SiO2(101) surface (α-cristobalite) bearing 4.9 OH/nm² as single silanols, reaction Hf-O-H* + ZrCl4 → Hf-O-ZrCl3* + HCl (next cycle's ligand exchange; following O-H* + HfCl4 → O-HfCl3* + HCl and then O-HfCl3* + H2O → O-HfCl2(OH)* + HCl and then O-HfCl2(OH)* + H2O → O-HfCl(OH)2* + HCl and then O-HfCl(OH)2* + H2O → O-Hf(OH)3* + HCl; the grafted Hf is bonded to one O and one OH of the surface), surface cell area 1.63 nm² | ωB97M-V//r2SCAN+rVV10 (remark: r2SCAN+rVV10 missed its lab check on barriers; a lower path may exist) | transition state energy with respect to the isolated reactants -0.82 eV | backward barrier from the adsorbed products 0.08 eV
CHCHCCHCHC* → CCHCHCCHC* + H* on Ni(111) | harmonic transition-state theory on r2SCAN+rVV10//rev-vdW-DF2 (remark: the same calculation in rev-vdW-DF2 missed its lab check on barriers) | log10 k_fwd (s⁻¹) at 200 °C 7.2 | log10 k_fwd (s⁻¹) at 300 °C 8.4 | log10 k_fwd (s⁻¹) at 400 °C 9.2 | log10(k_rev/s⁻¹) at 300 °C, per site at unit coverages 8.4
LiNbO3-type lithium tantalate, W-for-Li substitution | r2SCAN with HSE06 band edges (remark: an unsure finite-size correction; such peaks were too low in GaN) | emission maximum assuming radiative hole capture by a center of charge +4 2.03 eV
underdense amorphous InGaZnO4 of density 5.53 g/cm³, In atom (bonded to 5 O at 2.06 to 2.22 Å), defect-free, melt-quenched sample 4 | r2SCAN (remark: such values missed their lab check, which had only other elements; a learned potential made the glass) | ¹¹⁵In nuclear quadrupole coupling constant (C_Q) -242 MHz | EFG asymmetry parameter η 0.47
Si_Ga with added H near the a-Al2O3/a-InGa3Zn2O8 interface, distance from interface 1 into the amorphous InGa3Zn2O8: 2.0 Å | r2SCAN (remark: one site in one model; the passivant doesn't stay bonded at the defect; its depth differs with its charge; this method missed its lab check) | length of the O-H bond, charge +2 1.006 Å | harmonic O-H stretching-mode wavenumber (q = +2) 2897 cm^-1 | anharmonic O–H stretching frequency, charge state +2 2416 cm^-1 | harmonic O-D stretching-mode wavenumber in the +2 charge state 2109 cm^-1 | O-D local vibrational mode (LVM) frequency with anharmonic correction, charge state +2 1865 cm^-1
gaseous Zn(allyl)⁻, singlet, anion of: (allyl)zinc | ωB97X-D3(BJ) | Zn partial atomic charge (Hirshfeld) -0.33 e | total Hirshfeld charge of the allyl fragment -0.67 e
gaseous dimethylzinc (ZnMe2), C atom (bonded to 3 H and Zn; one of 2 alike), free molecule | r2SCAN ΔSCF on r2SCAN+rVV10 geometries (remark: its lab check passed, but lacked some of these elements) | C 1s core-electron binding energy (CEBE) relative to vacuum after calibration to a single measured line 289.56 eV | ΔBE(C 1s) vs. gas-phase CH4 (reference C bonded to 4 H) -1.28 eV | initial-state contribution to the C 1s core-level shift relative to C bonded to 4 H in gas-phase CH4 -0.27 eV | final-state relaxation contribution to the C 1s chemical shift from carbon bonded to 4 hydrogen atoms in the free CH4 molecule -1.01 eV
aqueous-phase hydrolysis of the Ge-O linkage by H3O⁺ in the GeCl(OH)2-OGeH3 cluster representing GeO2, extra explicit waters: 3, etchant: 1 M, mechanism: associative | r2SCAN-D4/SMD//B3LYP-D4 (remark: this method missed its lab check) | free energy of the pre-reaction complex with respect to the isolated reactants at 25 °C 23.6 kJ/mol | G(TS1) − G(separated reactants) for Ge–O bond formation with H transfer at 25 °C 40.5 kJ/mol | G_rel of the 1st intermediate (adduct, T = 25 °C, referenced to separated reactants) 31.8 kJ/mol | ΔG of TS2 vs. separated reactants (H transfer, 25 °C) 30.4 kJ/mol | second-intermediate free energy referenced to the free reactants (adduct, 25 °C) 31.5 kJ/mol | free energy at 25 °C of the third activated complex (cleavage of the Ge-O bond) with the separated reactants taken as zero 47.7 kJ/mol
Pca2₁ ZrO2 with Ca on 3.12% and Nb on 6.25% of the cation sites, 0 GPa, Zr29Nb2CaO64 quasirandom supercell, single configuration, single domain, 1-axis on the long axis, 3-axis on the polarization vector as defined from cubic fluorite | LDA (remark: not checked against measurements) | piezoelectric coefficient d33 -3.4 pm/V | piezoelectric coefficient d31 -1.1 pm/V | piezoelectric coefficient d32 -2.9 pm/V | piezoelectric coefficient d15 -1.9 pm/V | piezoelectric coefficient d24 9.7 pm/V | d33,f with in-plane substrate clamping, along c -4.80 pm/V
scandium trialuminide [Pm-3m], coherent (111) twin boundary, εzz = +3% (z ∥ plane normal), enthalpy at the corresponding fixed σzz | RPBE on r2SCAN geometries (remark: not checked against measurements) | fault energy per unit area 84.2 mJ/m²
Mo in place of one Ru atom 0.8 Å below the stepped Ru(10-15) surface | rev-vdW-DF2 (remark: this method missed its lab check on pure metals) | substitution energy of Mo for Ru relative to bulk Mo and bulk Ru -0.39 eV | energy of the impurity at this site relative to the same kind of site 3.9 Å deep (negative means more stable here) -0.03 eV
interstitial Cl in amorphous In-Ga-Zn-O with an In:Ga:Zn atomic ratio of 4:2:3, charge -1, as a chloride ion, with Cl bonded to Zn at 2.56 Å, In at 2.60 Å, Zn at 2.82 Å, In at 2.98 Å | r2SCAN (remark: a learned potential made the glass) | harmonic frequency of the defect's highest localized mode with the host clamped 221 cm^-1 | AIM charge q(Cl) of that atom -0.69 e